{"formula": "CaNi2Pd2Ga6", "sg": "Amm2", "xc": "r2SCAN meta-GGA", "volume per atom [Å3/atom]": 16}